Calculated properties

GW (G₀W₀@r2SCAN) run on rhombohedral Cd4SSe3 in R3m finished: calculated band gap = 1.6 eV